First-principles data

HSE06 on r²SCAN geometries predicts that an O atom (bonded to 2 Ga and 1 Zn; 3.99 Å from the defect) at interstitial H (charge -1; as a hydroxyl; nearest metals Ga at 2.4 Å, Ga at 2.4 Å, Ga at 2.5 Å, Ga at 2.5 Å and Ga at 2.6 Å) in amorphous Ga-Zn oxide (Ga:Zn = 2:1) (remark: such values missed their lab check; a learned potential made the glass; metals trap two of the electrons, and in HSE06 such forms are almost never as stable as charge +1) has an electric quadrupole coupling constant C_Q of the O-17 nucleus of 5.18 MHz.

DFT-r2SCAN predicts that a La<sub>Al</sub> center in Al<sub>2</sub>La intermetallic in No. 227 has a relaxation volume in a 192-site supercell of 24.7 Å³, a distance from the point-defect atom to the closest aluminum atom of 3.05 angstrom and a Bader charge on the La point-defect atom of 0.37 e.

DFT-r2SCAN predicts that diffusion of the N<sub>O</sub>-V<sub>O</sub> complex in β-Ga<sub>2</sub>O<sub>3</sub> (path: the lowest for long-range travel along one line, charge +1) (remark: a rival form or path lies close; not checked against measurements) has an activation volume for migration (positive when the barrier increases with pressure) of -0.1 Å³, a dE_m/dε for in-plane biaxial strain, (001) plane (ε > 0 in tension) of 17 meV/% and a dE_m/dε (uniaxial stress ∥ [100], tensile ε > 0) of -47 meV/%.

rev-vdW-DF2 gives the surface reaction cyclo[CH<sub>2</sub>CH<sub>2</sub>CH<sub>2</sub>CH<sub>2</sub>CH](ads) → cyclo[CH<sub>2</sub>CH<sub>2</sub>CH<sub>2</sub>CHCH](ads) + H(ads) on IrSi(011) (Si termination, b < a < c setting) a breaking C-H bond distance at the TS of 1.82 angstrom, an absolute value of the transition-state imaginary frequency, frozen slab of 252 cm-1, a q<sub>ads</sub>(TS), net Bader charge of -0.32 e and a ZPE(TS) − ZPE(reactant state) of -0.17 eV.

r²SCAN-D4//PBE0-D3(BJ) predicts that the gas-phase reaction GaBr3(CO) → GaBr3 + CO (remark: this method missed its lab check) has a ΔH<sub>diss</sub>(298 K) of the bond of 29.2 kJ/mol.

rev-vdW-DF2 predicts that RhF<sub>5</sub>* ⟶ RhF<sub>4</sub>* + F* at the Si-terminated (011) facet of RhSi (MnP structure type, lattice constants b < a < c) (remark: this method missed its lab check; the saddle is mainly another motion than the bond's breaking; further bonds break past the saddle) has an activation barrier relative to the adsorbed reactant of 0.07 eV.

scalar-relativistic LDA predicts that an isolated pair of neutral He and Tl atoms (lowest electronic state found, classical scattering by the repulsive part of the potential, by centre-of-mass energy) (remark: not checked against measurements) has a σ<sub>m</sub> at 100 eV of 1.90 Å², a σ<sub>m</sub> at 300 eV of 0.980 Å², a σ<sub>m</sub> at 1000 eV of 0.422 Å² and a σ<sub>m</sub> at 3000 eV of 0.168 Å².

HSE06 on r²SCAN geometries gives a Zn atom (bonded to 4 O; 2.58 Å from the defect) at interstitial H (charge -1; as H on metal; nearest metals Zn at 1.6 Å, In at 1.9 Å, Zn at 2.6 Å, Ga at 3.0 Å and In at 3.3 Å) in amorphous-phase InGaZnO<sub>4</sub> (remark: such values missed their lab check; a learned potential made the glass; usually not the lowest form at this charge) a ⁶⁷Zn quadrupole coupling constant (C_Q) of 43.4 MHz.

transition-state theory on HSE06-D3(BJ)//r²SCAN+rVV10 gives the reaction Si-H* + WF6 → Si-WF5* + HF (ligand exchange on a hydrogen-ended surface) on Si<sub>0.5</sub>Ge<sub>0.5</sub> (100) (2x1, H termination, 1 H/dimer atom) (in-plane supercell area 1.22 nm²) (remark: not checked against measurements; a higher saddle may lie on the way; one random arrangement of the alloy) a log10 of the rate constant in s⁻¹ from the adsorbed state at 300 °C of -3.2 and a log10 of the rate constant in s⁻¹ from the adsorbed state at 400 °C of -0.9.

DFT-r2SCAN predicts that a free-standing 0.84 nm thick (10-10) film of MoP in P-6m2 (6 atomic layers, unlike faces with the top one P-terminated, with 9.7 F atoms/nm² adsorbed in an ordered layer on the top face) (remark: not checked against measurements) has a fluorine adsorption energy ΔE<sub>ads</sub> per adatom (referenced to ½ F<sub>2</sub>, negative if favorable, without zero-point correction) of -3.36 eV.

PBE0-D3(BJ) predicts that gaseous Si(NMe2)(OiPr)3 has a d(Si-N), centre to ligand of 1.703 angstrom, a d(Si-O), centre to ligand of 1.634 angstrom, an IAO charge on the central Si of 1.72 e and an atoms-in-molecules (AIM) charge of the central Si atom of 3.24 e.

ωB97M-V/SMD//B3LYP-D4 with 12 explicit outer waters predicts that [Ti(C<sub>6</sub>H<sub>5</sub>O<sub>7</sub>)(OH)<sub>3</sub>]2− in water (octahedral, singlet, ligand bound by 1 alcohol O and 2 carboxyl O, protonated at carboxyl O; ligand, in any protonation state: citrate) has a total intrinsic atomic orbital (IAO) charge on the outer waters of -0.51 e.

RPBE//r²SCAN+rVV10 gives the reaction Al* + 3 F* + C2H6(g) → Al vacancy + AlF2(C2H5)(g) + HF(g) at a top Al atom (originally bonded to 4 F and 2 O) on amorphous AlOF (in a rebuilt form of the surface, 1.39 nm² cell) (remark: r2SCAN+rVV10 missed its lab check on which materials etch; one site of one small amorphous model) an overall reaction energy per removed atom of 4.79 eV.

r²SCAN+rVV10 gives m-phase ZrO<sub>2</sub> (P21/c) with a silicon content of 6.25% of all cations (coherent with the (111) plane of the polar phase at +1% biaxial strain, in its own most stable orientation, one SQS supercell (Zr<sub>30</sub>Si<sub>2</sub>O<sub>64</sub>)) (remark: the monoclinic phase is strongly distorted) a cell volume divided by the number of cation sites of 35.92 Å³ and an average in-plane stress (positive = tensile, negative = compressive) of 5.7 GPa.

r²SCAN + defect scattering theory gives a Zn<sub>Ni</sub> center in NiSi (nickel silicide) in No. 62 (remark: not checked against measurements) a Tr(Δρ<sub>0</sub>)/(3c) (c → 0) of 6.15 μΩ cm per at.%, an a-axis residual resistivity per atomic percent in the dilute limit of 4.55 μΩ cm per at.%, a specific residual resistivity along the b axis (dilute limit) of 6.11 μΩ cm per at.% and a dilute-limit defect resistivity per at.% for current along c of 7.78 μΩ cm per at.%.

LC-ωPBE-D3(BJ)/SMD//B3LYP-D4 gives the aqueous reaction H2O2 + H14Si9 (SMILES [SiH2]1[SiH]2[SiH2][SiH]3[SiH2][SiH]1[SiH2][SiH]3[SiH2]2) → H2O + H14OSi9 (SMILES O1[SiH]2[SiH2][SiH]3[SiH2][SiH]1[SiH2][SiH]([SiH2]2)[SiH2]3) (1 molar in pure water, molecules treated as undissociated, explicit solvent omitted) (remark: checked against only a few measurements) a reaction free energy at 25 °C of -462.5 kJ/mol.